alpha-divanadium carbide; r2SCAN; superconducting temperature at other mu star (0.10) 0.18 K; superconducting temperature at other mu star (0.16) 0.00 K
Dy2O2(CN2) (P-3m1), at 600 K; r2SCAN; lattice thermal conductivity within one 100 nm grain (a) 4.0 W/(m K); lattice thermal conductivity within one 100 nm grain (b) 4.0 W/(m K); lattice thermal conductivity within one 100 nm grain (c) 2.5 W/(m K)